First-principles data

At the HSE06 level, Sc8C3O (R-3m, no. 166) shows a density of states within about 0.4 eV of the Fermi energy of 0.428 states/eV per atom.